Task: estimate the one-shot HSE06 on r²SCAN+rVV10 orbitals and geometries result for a polar o-phase (Pca21) ZrO2 (010) film with 6 layers of metal ions and vacuum on both sides (c-axis polarization, clean 2×1 cell, 1 substitutional Al on Zr and 1 interstitial H per 54 Å² cell, dopants in the surface layer of cations) (remark: the same calculation in r2SCAN+rVV10 missed its lab check).
Answer: E_seg (referenced to the film center, negative if favorable) -1.417 eV per Al

Q: What does r²SCAN on r²SCAN+rVV10 geometries give for an unsupported 6-cation-layer HfO2 (001) slab cleaved from the monoclinic P21/c phase (2×1 cell, bare, 1 Al on Hf sites and 1 F on O sites per 53 Å² cell, dopants in the second cation layer) (remark: the same calculation in r2SCAN+rVV10 missed its lab check)?
A: The E_seg (referenced to the film center, negative if favorable) is -0.279 eV per Al.